Calculated properties

r2SCAN run on GaAs (space group F-43m, cubic), germanium on the gallium sublattice at the As-core 30° Shockley partial dislocation, Burgers vector 1/6⟨112⟩, line along ⟨110⟩, glide plane (111), core structure: glide set, with its core atoms paired along the line, one defect per 16.0 Å of line finished: shortest interatomic distance from Ge in the bulk crystal (charge state +1) = 2.46 angstrom, Löwdin charge of Ge in the bulk, charge state +1 = 0.25 e